Calculated properties

[DFT-r2SCAN] reduced-density amorphous InGaZnO₄ (ρ = 4.75 g cm⁻³), O atom (bonded to 1 In and 2 Ga; 2.56 Å from the defect) at interstitial H (charge -1; as H on metal; nearest metals In at 1.9 Å, Zn at 1.9 Å, In at 2.3 Å, Ga at 3.1 Å and In at 3.3 Å) (remark: such values missed their lab check; a learned potential made the glass; usually not the lowest form at this charge; includes a lasting rearrangement of the glass): quadrupole coupling C_Q of ¹⁷O = 5.24 MHz, field-gradient asymmetry η = 0.42
[LAK on r²SCAN geometries] amorphous In-Ga-Zn-O (In:Ga:Zn = 2:1:2), O atom (bonded to 1 In and 2 Zn; 3.38 Å from the defect) at an O vacancy (charge +2; the missing O was bonded to 1 In and 3 Zn; nearest metals Zn at 1.8 Å, Zn at 2.7 Å, In at 3.1 Å, Zn at 3.5 Å and Ga at 3.6 Å) (remark: such values missed their lab check; a learned potential made the glass; includes a lasting rearrangement of the glass): quadrupole coupling C_Q of ¹⁷O = 3.50 MHz